Computed values

[DFT (LDA)] Mg3Hg3Se5S in P31m, No. 157 (remark: doubtful: the gap is so narrow that the bands may be inverted): hole effective mass mh* harmonically averaged over directions = 0.104 mₑ
[AM05] ordered Cs0.25Rb0.75F in Pm-3m, No. 221 (remark: doubtful): hole effective mass mh* harmonically averaged over directions = 1.599 mₑ
[DFT-PBE] SnZr3Si4S2O14 in Pm, No. 6 (remark: doubtful): hole effective mass mh* harmonically averaged over directions = 1.530 mₑ
[DFT-PBE] Al2CS in P3m1, No. 156 (remark: doubtful): hole effective mass mh* harmonically averaged over directions = 0.525 mₑ
[DFT-r2SCAN] AlGa5As4Sb2 in P1: hole effective mass mh* harmonically averaged over directions = 0.117 mₑ, ΔH_mix relative to Al3As2Sb (Imm2) and Ga3As2Sb (Imm2) = -0.345 meV per atom
[r2SCAN+rVV10] NiYSb in F-43m, No. 216: hole effective mass mh* harmonically averaged over directions = 0.232 mₑ
[DFT-PBE] ordered Cd0.2Mg0.8O in Cm, No. 8 (remark: doubtful): hole effective mass mh* harmonically averaged over directions = 2.320 mₑ
[r2SCAN+rVV10] ordered SnS1.5Se0.5 in Cm, No. 8, 2D form, 1L: hole effective mass mh* harmonically averaged over directions = 0.466 mₑ